DFT results

Mg2SnP2Te in I-4m2, (100) surface
functional: r2SCAN+rVV10
surface formation energy: 0.8 J/m²